A neutral cesium-on-potassium antisite defect (Cs$_\text{K}$) (next to 2 Br and 4 I) in tetragonal ordered Cs$_{0.25}$K$_{0.5}$Rb$_{0.25}$I$_{0.5}$Br$_{0.5}$ (space group I$\bar{4}$m2) (vs. pure elements, 32 atoms/cell) was studied in MACE-MPA-0+D3(BJ) (machine-learned potential), where its formation enthalpy equals -0.02 eV.
Within PET-OMat-S+D3(BJ) (machine-learned potential), a neutral phosphorus vacancy (V$_\text{P}$) in tetragonal ordered GaP$_{0.5}$As$_{0.5}$ (space group P$\bar{4}$m2) (vs. pure elements, 32 atoms/cell) is found to have a formation enthalpy of 3.13 eV.
A neutral aluminum-on-scandium antisite defect (Al$_\text{Sc}$) (site 3 of 3) in orthorhombic ordered Sc$_{0.875}$Al$_{0.125}$N (space group Cmmm) (vs. pure elements, 32 atoms/cell) was studied in DFT (LDA), where its formation enthalpy equals 2.24 eV.
Within PBEsol+D3(BJ), a neutral aluminum-on-zinc antisite defect (Al$_\text{Zn}$) in zinc aluminate spinel (vs. pure elements, 28 atoms/cell) (remark: doubtful: it includes the strain energy of another functional's geometry) is found to have a formation enthalpy of -0.20 eV.
Within PET-MAD-S 1.6 (machine-learned potential), a neutral aluminum-on-arsenic antisite defect (Al$_\text{As}$) (next to 3 Al and 1 Ga) in trigonal AlGaInAs$_{3}$ (space group P3m1) (vs. pure elements, 24 atoms/cell) is found to have a formation enthalpy of 3.58 eV.
Within PET-OMAD-S (machine-learned potential), a neutral zirconium vacancy (V$_\text{Zr}$) in monoclinic ordered Hf$_{0.25}$Zr$_{0.25}$Ti$_{0.5}$N (space group C2/m) (vs. pure elements, 32 atoms/cell) is found to have a formation enthalpy of 2.81 eV.
Within SCAN, a neutral Ge vacancy in Si4GeC3 (space group P-43m) (32-atom cell, from the pure elements) (remark: doubtful: it includes the strain energy of another functional's geometry) is found to have a formation enthalpy of 1.35 eV.
A neutral Al-on-Ga antisite in Ga2AlPAs2 (space group I-4m2) (30-atom cell, from the pure elements) was studied in DFT-PBEsol, where its formation enthalpy equals -0.29 eV.
Within DFT-r2SCAN, a neutral gallium-on-phosphorus antisite defect (Ga$_\text{P}$) in orthorhombic AlGaPN (space group Pmm2) (vs. pure elements, 32 atoms/cell) (remark: doubtful: it includes the strain energy of another functional's geometry) is found to have a formation enthalpy of 2.96 eV.
Within DFT (LDA), a neutral Zn vacancy in MgZnO2 (space group P3m1) (36-atom cell, from the pure elements) (remark: doubtful: it includes the strain energy of another functional's geometry) is found to have a formation enthalpy of 6.40 eV.
Within PET-OMat-S (machine-learned potential), a neutral Al vacancy in Ga3AlP3As (space group R3m) (32-atom cell, from the pure elements) is found to have a formation enthalpy of 4.21 eV.
Within PBE+D3(BJ), a neutral germanium vacancy (V$_\text{Ge}$) (site 2 of 3) in monoclinic Si$_{2}$CGe (space group Cm) (vs. pure elements, 36 atoms/cell) (remark: doubtful: it includes the strain energy of another functional's geometry) is found to have a formation enthalpy of 1.04 eV.
Within DFT-r2SCAN, a neutral niobium-on-phosphorus antisite defect (Nb$_\text{P}$) in monoclinic NbAsP (space group C2/m) (vs. pure elements, 36 atoms/cell) (remark: doubtful: it includes the strain energy of another functional's geometry) is found to have a formation enthalpy of 2.07 eV.
Neutral interstitial nitrogen (N$_\text{i}$) in β-tin silicon (space group I4$_{1}$/amd) (vs. pure elements, 32 atoms/cell) was studied in DFT-PBE (remark: doubtful: it includes the strain energy of another functional's geometry), where its formation enthalpy equals 0.37 eV.
Within SevenNet-l3i5 (machine-learned potential), a neutral carbon self-interstitial (C$_\text{i}$) in zinc-blende titanium carbide (54-atom supercell, Ti-rich conditions) is found to have a formation enthalpy of 0.66 eV.
Within SCAN, a neutral gallium-on-antimony antisite defect (Ga$_\text{Sb}$) in trigonal gallium antimonide (space group P3m1) (36-atom supercell, Ga-rich conditions) (remark: doubtful: it includes the strain energy of another functional's geometry) is found to have a formation enthalpy of 0.90 eV.
A neutral oxygen self-interstitial (O$_\text{i}$) in θ-alumina (space group C2/m) (30-atom supercell, O-rich conditions) was studied in PBE+D3(BJ) (remark: doubtful: it includes the strain energy of another functional's geometry), where its formation enthalpy equals 2.33 eV.
Within PET-OMat-S (machine-learned potential), a neutral iron self-interstitial (Fe$_\text{i}$) in tetragonal FeZr$_{2}$ (space group I4/mcm) (24-atom supercell, Fe-rich conditions) is found to have a formation enthalpy of 0.86 eV.
A neutral rhodium-on-ruthenium antisite defect (Rh$_\text{Ru}$) (next to 12 Ru) in hexagonal RhRu$_{3}$ (space group P$\bar{6}$m2) (36-atom supercell, Ru-rich conditions) was studied in DFT-r2SCAN, where its formation enthalpy equals 0.20 eV.
Within DFT-r2SCAN, a neutral O vacancy in cubic Sc2O3 (space group Ia-3) (40-atom cell, Sc-rich) is found to have a formation enthalpy of 0.53 eV.
Within DFT (LDA), a neutral tin vacancy (V$_\text{Sn}$) (site 1 of 3) in monoclinic ordered Sn$_{1.5}$Ge$_{1.5}$N$_{4}$ (space group Pm) (vs. pure elements, 28 atoms/cell) (remark: doubtful: it includes the strain energy of another functional's geometry) is found to have a formation enthalpy of 8.40 eV.
Neutral interstitial hydrogen (H$_\text{i}$) in trigonal Al$_{3}$Cu$_{2}$ (space group P$\bar{3}$m1) (30-atom supercell, Al-rich conditions) was studied in PET-MAD-S 1.6 (machine-learned potential), where its formation enthalpy equals 0.94 eV.
Neutral interstitial copper (Cu$_\text{i}$) in hexagonal cadmium telluride (36-atom supercell, Te-rich conditions) was studied in PET-OMAD-S+D3(BJ) (machine-learned potential), where its formation enthalpy equals 1.36 eV.
A neutral phosphorus vacancy (V$_\text{P}$) in orthorhombic PbAu$_{2}$P$_{2}$ (space group Cmcm) (vs. pure elements, 30 atoms/cell) was studied in DFT-PBEsol, where its formation enthalpy equals 2.31 eV.